Computed values

* rhombohedral Sc13S16 (R-3m): r²SCAN mean surface energy of the equilibrium shape 0.70 J/m², share of the equilibrium shape on its main form of face 43 %, flatness of the equilibrium shape 1.59, elongation of the equilibrium shape 1, sphericity of the equilibrium shape 0.85, formation energy of a 5 nm particle -2.008 eV per atom
* tetragonal ZrGa4 (P4/mmm): r²SCAN mean surface energy of the equilibrium shape 0.85 J/m², flatness of the equilibrium shape 1.01, elongation of the equilibrium shape 1, sphericity of the equilibrium shape 0.89, formation energy of a 5 nm particle -0.256 eV per atom
* tetragonal ScZr2Pt2 (I4/mmm): GGA-PBEsol mean surface energy of the equilibrium shape 1.60 J/m², flatness of the equilibrium shape 1.08, elongation of the equilibrium shape 1, sphericity of the equilibrium shape 0.93, formation energy of a 5 nm particle -0.681 eV per atom
* orthorhombic ScHf4O9(OH) (Pca2_1): r²SCAN (remark: with most of the surface rearranged) mean surface energy of the equilibrium shape 0.76 J/m², share of the equilibrium shape on its main form of face 61 %, elongation of the equilibrium shape 1.05
* cubic Ta (Im-3m): r²SCAN mean surface energy of the equilibrium shape 2.66 J/m², share of the equilibrium shape on its main form of face 55 %, flatness of the equilibrium shape 1, elongation of the equilibrium shape 1, sphericity of the equilibrium shape 0.97, formation energy of a 5 nm particle 0.372 eV per atom [observed: mean surface energy 2.5 J/m² (at the melting point)]
* monoclinic Hg17Te2 (Pm): r²SCAN+rVV10 (remark: with most of the surface rearranged) mean surface energy of the equilibrium shape 0.42 J/m², flatness of the equilibrium shape 1.03, elongation of the equilibrium shape 1.13, formation energy of a 5 nm particle 0.093 eV per atom
* tetragonal NaLiZnSnS4 (I-4), face: (0 0 1): r²SCAN+rVV10 (remark: with most of the surface rearranged) mean surface energy of the equilibrium shape 0.55 J/m², share of the equilibrium shape on its main form of face 44 %, flatness of the equilibrium shape 1.04, elongation of the equilibrium shape 1, sphericity of the equilibrium shape 0.95, formation energy of a 5 nm particle -0.876 eV per atom
* Ra2GeO4 (Pnma): r²SCAN mean surface energy of the equilibrium shape 0.69 J/m², share of the equilibrium shape on its main form of face 23 %, flatness of the equilibrium shape 1.12, elongation of the equilibrium shape 1.08, sphericity of the equilibrium shape 0.93, formation energy of a 5 nm particle -2.522 eV per atom
* rhombohedral Ag2Mg2O3 (R-3m), face: (0 0 1): r²SCAN mean surface energy of the equilibrium shape 0.95 J/m², share of the equilibrium shape on its main form of face 85 %, flatness of the equilibrium shape 1, elongation of the equilibrium shape 1.05, sphericity of the equilibrium shape 0.84, formation energy of a 5 nm particle -1.601 eV per atom
* triclinic B7AsO12 (P-1): r²SCAN (remark: with most of the surface rearranged) mean surface energy of the equilibrium shape 0.22 J/m², share of the equilibrium shape on its main form of face 36 %, flatness of the equilibrium shape 1.14, elongation of the equilibrium shape 1.7, sphericity of the equilibrium shape 0.76, formation energy of a 5 nm particle -2.330 eV per atom
* Be3Al2Si6O18 beryl: r²SCAN (remark: with most of the surface rearranged) mean surface energy of the equilibrium shape 1.63 J/m², share of the equilibrium shape on its main form of face 46 %, flatness of the equilibrium shape 1.29, elongation of the equilibrium shape 1, sphericity of the equilibrium shape 0.95, formation energy of a 5 nm particle -2.925 eV per atom
* hexagonal ScB3O6 (P6_3/m): r²SCAN mean surface energy of the equilibrium shape 0.62 J/m², share of the equilibrium shape on its main form of face 62 %, flatness of the equilibrium shape 1.63, elongation of the equilibrium shape 1, sphericity of the equilibrium shape 0.89, formation energy of a 5 nm particle -2.782 eV per atom
* ScGaO3 (R-3): GGA-PBEsol mean surface energy of the equilibrium shape 1.25 J/m², share of the equilibrium shape on its main form of face 31 %, flatness of the equilibrium shape 1.16, elongation of the equilibrium shape 1, sphericity of the equilibrium shape 0.95, formation energy of a 5 nm particle -2.635 eV per atom
* Ba3LaPd4 (P21/m): r²SCAN mean surface energy of the equilibrium shape 0.45 J/m², share of the equilibrium shape on its main form of face 44 %, flatness of the equilibrium shape 1.61, elongation of the equilibrium shape 1.15, sphericity of the equilibrium shape 0.84, formation energy of a 5 nm particle -0.523 eV per atom
* cubic CePt3 (Pm-3m): r²SCAN mean surface energy of the equilibrium shape 1.53 J/m², flatness of the equilibrium shape 1, elongation of the equilibrium shape 1, sphericity of the equilibrium shape 0.94, formation energy of a 5 nm particle -0.793 eV per atom
* tetragonal Ti8Pt8GaGe4Si3 (I-4m2): r²SCAN mean surface energy of the equilibrium shape 1.87 J/m², flatness of the equilibrium shape 1, elongation of the equilibrium shape 1, sphericity of the equilibrium shape 0.93, formation energy of a 5 nm particle -0.722 eV per atom